DFT results

At the ωB97M-V/SMD//B3LYP-D4 level, the first transition state in the aqueous cleavage of the Si-O bond of Si(OH)3-OC2H5 (a cluster model of deposited SiO2) by acid hydrolysis with H3O⁺ (3 further explicit waters, etchant at 1 mol/L, associative path; at this point: Si-O forms and H transfer) shows a Wiberg bond index of the Si–O bond to the leaving group of 0.53, an IAO-derived charge of the silicon center of 1.91 e, an IAO charge on the leaving O of -0.60 e and a Si-O WBO (bond being formed) of 0.23. At the ωB97M-V/SMD//B3LYP-D4 level, the second intermediate in the aqueous cleavage of the Si-O bond of Si(OH)2F-OSi(OH)3 (a cluster model of SiO2) by HF with H3O⁺ (3 further explicit waters, etchant at 1 mol/L, its parts already together, associative path; at this point: adduct) shows a Wiberg bond index of the Si–O bond to the leaving group of 0.39, an IAO-derived charge of the silicon center of 1.99 e and an IAO charge on the leaving O of -0.87 e. At the ωB97M-V/SMD//B3LYP-D4 level, the first transition state in the aqueous cleavage of the Si-O bond of Si((CH2)3NH2)(OH)2-OSiH3 (a cluster model of a low-k film or a silane's monolayer) by F⁻ (3 further explicit waters, etchant at 1 mol/L, associative path; at this point: Si-F forms) shows a Wiberg bond index of the Si–O bond to the leaving group of 0.59, an IAO-derived charge of the silicon center of 1.78 e, an IAO charge on the leaving O of -1.04 e and a Si-F WBO (bond being formed) of 0.25. At the ωB97M-V/SMD//B3LYP-D4 level, the third transition state in the aqueous cleavage of the Si-O bond of SiF3-OSi(CH3)3 (a cluster model of a silylated oxide or low-k film) by F⁻ (3 further explicit waters, etchant at 1 mol/L, associative path; at this point: 3 H transfers) shows a Wiberg bond index of the Si–O bond to the leaving group of 0.51, an IAO-derived charge of the silicon center of 1.95 e and an IAO charge on the leaving O of -0.97 e. According to ωB97M-V/SMD//B3LYP-D4, the intermediate in the aqueous cleavage of the Si-O bond of Si(OSiH3)3-OH (a cluster model of SiO2) by H2F3⁻ (3 further explicit waters, etchant at 1 mol/L, associative path; at this point: adduct) has a Wiberg bond index of the Si–O bond to the leaving group of 0.43, an IAO-derived charge of the silicon center of 1.91 e, an IAO charge on the leaving O of -0.72 e and a Si–F Wiberg index for the newly created bond of 0.47. According to ωB97M-V/SMD//B3LYP-D4, the first intermediate in the aqueous cleavage of the Si-O bond of SiF3-OSi(CH3)3 (a cluster model of a silylated oxide or low-k film) by HF (3 further explicit waters, etchant at 1 mol/L, associative path; at this point: adduct) has a Wiberg bond index of the Si–O bond to the leaving group of 0.69, an IAO-derived charge of the silicon center of 2.04 e and an IAO charge on the leaving O of -1.00 e. At the ωB97M-V/SMD//B3LYP-D4 level, the second transition state in the aqueous cleavage of the Si-O bond of Si(OSiH3)3-OH (a cluster model of SiO2) by acetic acid (3 further explicit waters, etchant at 1 mol/L, associative path; at this point: Si-O breaks) shows a Wiberg bond index of the Si–O bond to the leaving group of 0.20, an IAO-derived charge of the silicon center of 1.90 e and an IAO charge on the leaving O of -0.73 e. At the ωB97M-V/SMD//B3LYP-D4 level, the fourth transition state in the aqueous cleavage of the Si-O bond of SiF3-OSO2OH (a cluster model of SiO2 in sulfuric acid) by F⁻ (3 further explicit waters, etchant at 1 mol/L, associative path; at this point: Si-O breaks) shows a Wiberg bond index of the Si–O bond to the leaving group of 0.26, an IAO-derived charge of the silicon center of 1.99 e and an IAO charge on the leaving O of -0.95 e. At the ωB97M-V/SMD//B3LYP-D4 level, the first transition state in the aqueous cleavage of the Si-O bond of Si(OH)3-OCH3 (a cluster model of deposited SiO2) by F⁻ (3 further explicit waters, etchant at 1 mol/L, associative path; at this point: Si-F forms) shows a Wiberg bond index of the Si–O bond to the leaving group of 0.60, an IAO-derived charge of the silicon center of 1.89 e, an IAO charge on the leaving O of -0.75 e and a Si-F WBO (bond being formed) of 0.24. According to ωB97M-V/SMD//B3LYP-D4, the second transition state in the aqueous cleavage of the Si-O bond of SiH2(OSiH3)-OSiH3 (a cluster model of hydrogen silsesquioxane) by acid hydrolysis with H3O⁺ (3 further explicit waters, etchant at 1 mol/L, associative path; at this point: Si-O breaks and H transfer) has a Wiberg bond index of the Si–O bond to the leaving group of 0.29, an IAO-derived charge of the silicon center of 1.35 e and an IAO charge on the leaving O of -0.85 e. According to ωB97M-V/SMD//B3LYP-D4, the first transition state (TS1) along the pathway by which HF breaks the Si–O bond of Si(OH)$_{3}$-OSi(OH)F$_{2}$ (a cluster representing SiO$_{2}$) in water (3 further explicit waters, etchant at 1 mol/L, associative path; at this point: Si-F forms and 2 H transfers) has a Wiberg bond index of the Si–O bond to the leaving group of 0.61, an IAO-derived charge of the silicon center of 1.92 e, an IAO charge on the leaving O of -1.03 e and a Si-F WBO (bond being formed) of 0.21. At the ωB97M-V/SMD//B3LYP-D4 level, the second transition state in the aqueous cleavage of the Si-O bond of Si(OSiH3)F2-OSiH3 (a cluster model of SiO2) by F⁻ with NH4⁺ (3 further explicit waters, etchant at 1 mol/L, its parts already together, associative path; at this point: Si-O forms) shows a Wiberg bond index of the Si–O bond to the leaving group of 0.62, an IAO-derived charge of the silicon center of 1.96 e, an IAO charge on the leaving O of -1.00 e and a Si-O WBO (bond being formed) of 0.10. At the ωB97M-V/SMD//B3LYP-D4 level, the first intermediate in the aqueous cleavage of the Si-O bond of Si(OH)3-OH by NH2OH (by its O) (3 further explicit waters, etchant at 1 mol/L, associative path; at this point: adduct) shows a Wiberg bond index of the Si–O bond to the leaving group of 0.58, an IAO-derived charge of the silicon center of 1.87 e and an IAO charge on the leaving O of -0.91 e. At the ωB97M-V/SMD//B3LYP-D4 level, the second transition state in the aqueous cleavage of the Si-O bond of Si(CH3)(OH)2-OSiH3 (a cluster model of a low-k organosilicate) by two HF (3 further explicit waters, etchant at 1 mol/L, its parts already together, associative path; at this point: 3 H transfers) shows a Wiberg bond index of the Si–O bond to the leaving group of 0.41, an IAO-derived charge of the silicon center of 1.82 e and an IAO charge on the leaving O of -0.93 e. According to ωB97M-V/SMD//B3LYP-D4, the transition state in the aqueous cleavage of the Si-O bond of Si(CH3)2(OH)-OSi(OH)3 (a cluster model of a low-k organosilicate) by HF2⁻ (3 further explicit waters, etchant at 1 mol/L, direct path with no adduct; at this point: Si-F forms, Si-O breaks and H transfer) has a Wiberg bond index of the Si–O bond to the leaving group of 0.56, an IAO-derived charge of the silicon center of 1.71 e, an IAO charge on the leaving O of -0.97 e and a Si-F WBO (bond being formed) of 0.16. According to ωB97M-V/SMD//B3LYP-D4, the first intermediate in the aqueous cleavage of the Si-O bond of Si(OH)2F-OSi(OH)3 (a cluster model of SiO2) by two HF (3 further explicit waters, etchant at 1 mol/L, its parts already together, associative path; at this point: adduct) has a Wiberg bond index of the Si–O bond to the leaving group of 0.64, an IAO-derived charge of the silicon center of 1.96 e and an IAO charge on the leaving O of -1.02 e.